1. SnCSi (Imm2), +1.2% biaxial strain in the (001) plane: r²SCAN longest distance from C to its first shell of neighbours 2.240 Å, strain normal to the (001) plane -1.045 %